Simulation summary

NiFeS4 in P21/c, no. 14 by r2SCAN -> mean on site force constant (Ni) 127 N/m, mean on site force constant (Fe) 249 N/m, mean on site force constant (S) 200 N/m
ordered Ba0.8Ca0.2Se in R-3m, no. 166 by r2SCAN+rVV10 -> mean on site force constant (Ba) 73 N/m, mean on site force constant (Ca) 56 N/m, mean on site force constant (Se) 63 N/m